* AlHfZr (P6_3/mmc, No. 194): DFT (PBEsol) (remark: without LO-TO splitting) highest Γ-point phonon frequency 301 cm^-1